Ni6Cu3Sn2Sb(10-10) (P-3m1, trigonal), 3.6 Å film | optPBE-vdW | electron work function 4.52 eV
rhabdophane-type LaPO4, Sn replacing P (SnP), 1 in 6 | hybrid DFT (HSE06) | total spin moment ms of the cell 1 Bohr magnetons | maximum spin magnetic moment on a single atom 0.211 Bohr magnetons
GaAl4P2As3 (Cm), Zn substituting for Al (site 3 of 4), 1 in 12 | DFT (r2SCAN) | cell parameter a 13.11 Å | b 3.949 Å | unit cell dimension c 9.672 Å | doped-site bond distance d_avg, averaged over the 4 nearest neighbours 2.414 Å | relative change in volume per atom -0.153 %
SnS2 (R-3m, rhombohedral), Se replacing Sn (SeSn) (site 2 of 2), 1 in 12 | HSE06+D3(BJ) | calculated maximum gap around the Fermi energy 1.804 eV | calculated energy separation between the highest filled and lowest empty states 1.804 eV [experimental value: undoped SnS2 (CdI2 type, berndtite, P-3m1): band gap = 2.2 eV]
PbO2, (110) film, about 9 Å thick, with S for the outermost O | DFT (r2SCAN) | VBM depth below vacuum 6.93 eV
Ga7P3As2Sb2 (P1, triclinic), neutral Ga vacancy (VGa) (site 1 of 7), 28-atom cell | hybrid DFT (HSE06) | calculated maximum gap around the Fermi energy 0.803 eV | calculated energy separation between the highest filled and lowest empty states 0.000 eV
TaCu2(11-20) (P6/mmm, hexagonal), 8.4 Å film | DFT (r2SCAN) | average nearest-neighbour interatomic distance 2.498 Å | vertical distance between the film's topmost and bottommost nuclei 6.459 Å | shortest interatomic distance d_min 2.378 Å
Ir2CoZn, (110) film, about 8 Å thick | DFT (PBEsol) | electron work function 5.16 eV
TiCoSi (P-62m), Nb substituting for Ti, 1 in 9 | DFT (PBEsol) | substitution energy E_sub 0.48 eV
MgY3O (R-3m), Pb substituting for Mg, 1 in 7 | OFR2 | density of states N(E) averaged over approximately EF ± 0.4 eV 0.602 states/eV per atom
Rh2AsBi (P2_1/c, monoclinic) | PET-OMat-S (machine-learned potential) | E_f -0.33 eV atom⁻¹
Ba2Ca7Se3Te6 (Cm) | r2SCAN+D4 | hole effective mass (harmonic mean over directions) 0.415 m₀